HSE06 ΔSCF on r2SCAN geometries run on amorphous InGaZnO4 (cooled at 270 K/ps), Zn atom (neighbours O at 1.86, 1.94, 2.08 and 2.11 Å; nearest metal In at 3.02 Å; 2.69 Å from the defect) at an O vacancy (charge +2; the missing O was bonded to 1 In, 1 Ga and 1 Zn; nearest metals In at 2.6 Å, Zn at 2.7 Å, Zn at 2.8 Å, Ga at 2.9 Å and In at 3.1 Å) (remark: not checked against measurements; a learned potential made the glass; includes a lasting rearrangement of the glass; without the cell's charged background, about 0.2 eV higher per unit of positive charge) finished: core-electron binding energy shift ΔCEBE of Zn 2p from the Zn mean in the defect-free film = 0.71 eV